Simulation summary

Compound  Space group  System  Theory  Result
Ba2YMoO6  C2/m  -  r2SCAN+U  atomic volume 15 Å³ per atom
KBiFe2O5  P4/mmm  -  PBE with spin-orbit coupling, self-consistent  magnetic anisotropy constant K (PBE, self-consistent) -4.01 MJ/m³; MCA energy per magnetic site (SCF, PBE) -1.468 meV
SrLu2HfO6  P21  -  HSE06 hybrid DFT  theoretical bandgap 5.5 eV
SrNiRuAs2  P4/nmm  -  r2SCAN meta-GGA  atomic volume 19 Å³ per atom
technetium trioxide  Pmmm  species: H2 O2  r2SCAN meta-GGA  −ΔE_rxn for H2 uptake 2.49 eV per molecule; H2 uptake by weight in the first reaction step 0.22 %; −ΔE_rxn for O2 uptake 1.48 eV per molecule; O2 uptake by weight in the first reaction step 5.5 %
CoNiP  Pnma  -  r2SCAN meta-GGA  formation energy per atom -0.4 eV atom⁻¹
antiperovskite Mn3InN  Pm-3m  -  r2SCAN meta-GGA  crystallographic density Dx 7.10 g/cc; energy relative to the most stable decomposition products -21 meV/atom; cohesion energy 3.71 eV atom⁻¹; DOS at EF 0.52 per eV per atom
PNS  Pca21  -  the learned potential PET-MAD, at its own relaxed structure and not DFT's  volume V after geometry optimisation with a machine-learned force field 16.33 Å³ per atom; E_f (MLIP energies, MLIP-relaxed geometries) -0.225 eV atom⁻¹; MLIP energy above competing phases (MLIP-relaxed structures) 93 meV/atom